First-principles data

Q: What does LAK on r²SCAN geometries give for an O atom (bonded to 1 Ga and 2 Zn; 2.89 Å from the defect) at interstitial H (charge -1; as a hydroxyl; nearest metals Zn at 2.3 Å, Ga at 2.5 Å, Zn at 2.6 Å, In at 2.8 Å and Zn at 2.9 Å) in non-crystalline In–Ga–Zn oxide with [In]:[Ga]:[Zn] = 4:2:3 (remark: such values missed their lab check; a learned potential made the glass; it may ionize in a larger cell; metals trap two of the electrons, and in HSE06 such forms are almost never as stable as charge +1; includes a lasting rearrangement of the glass; the sign means little, as η is near 1)?
A: The ¹⁷O quadrupolar coupling constant C_Q is 4.16 MHz.

Task: estimate the r²SCAN result for an O atom (bonded to 3 Ga at 1.84 to 2.15 Å) in amorphous-phase Ga₂O₃ (non-defective cell, melt-quench realization 4) (remark: such values missed their lab check; a learned potential made the glass).
Answer: ¹⁷O quadrupolar coupling constant C_Q 4.22 MHz and ηQ 0.73

Task: estimate the HSE06 on r²SCAN geometries result for an O atom (bonded to 2 In and 1 Zn at 1.89 to 2.19 Å) in amorphous-phase InGaZnO₄ (non-defective cell, melt-quench realization 6) (remark: such values missed their lab check; a learned potential made the glass).
Answer: ¹⁷O quadrupolar coupling constant C_Q 5.89 MHz

Task: estimate the r²SCAN result for an O atom (bonded to 3 Ga; to 4 Ga without the defect; 2.73 Å from the defect) at an O vacancy (charge +2; the missing O was bonded to 3 Ga and 1 Zn; nearest metals Ga at 2.1 Å, Ga at 2.3 Å, Ga at 2.8 Å, Zn at 2.9 Å and Ga at 3.1 Å) in a-GaZnO (Ga:Zn = 5:1) (remark: such values missed their lab check; a learned potential made the glass; includes a lasting rearrangement of the glass).
Answer: ¹⁷O quadrupolar coupling constant C_Q 2.52 MHz and ηQ 0.22

Q: What does r²SCAN with semicore states give for an O atom (bonded to 2 In and 2 Ga at 1.88 to 2.47 Å) in non-crystalline In–Ga–Zn oxide with [In]:[Ga]:[Zn] = 2:1:1 (non-defective cell, melt-quench realization 3) (remark: such values missed their lab check; a learned potential made the glass)?
A: The ¹⁷O quadrupolar coupling constant C_Q is -2.54 MHz.

Task: estimate the LAK on r²SCAN geometries result for an O atom (bonded to 2 In and 2 Zn at 2.03 to 2.18 Å) in non-crystalline In–Ga–Zn oxide with [In]:[Ga]:[Zn] = 1:1:4 (non-defective cell, melt-quench realization 2) (remark: such values missed their lab check; a learned potential made the glass).
Answer: ¹⁷O quadrupolar coupling constant C_Q -2.07 MHz

Q: What does r²SCAN give for an O atom (bonded to 3 In and 1 Ga; 3.21 Å from the defect) at an O vacancy holding one H (charge +1; as H on metal; the missing O was bonded to 3 In and 1 Ga; nearest metals Ga at 1.7 Å, In at 2.2 Å, In at 2.5 Å, Ga at 3.3 Å and In at 3.4 Å) in amorphous In-Ga oxide (In:Ga = 3:1) (remark: such values missed their lab check; a learned potential made the glass)?
A: The ¹⁷O quadrupolar coupling constant C_Q is 3.24 MHz and the ηQ is 0.55.

Task: estimate the LAK on r²SCAN geometries result for an O atom (bonded to 2 In and 1 Ga; 3.67 Å from the defect) at interstitial H (charge -1; as a hydroxyl; nearest metals Ga at 2.4 Å, In at 2.5 Å, In at 2.8 Å, Ga at 2.9 Å and Ga at 3.0 Å) in a-InGaO (In:Ga = 1:2) (remark: such values missed their lab check; a learned potential made the glass; it may ionize in a larger cell; metals trap two of the electrons, and in HSE06 such forms are almost never as stable as charge +1).
Answer: ¹⁷O quadrupolar coupling constant C_Q 4.88 MHz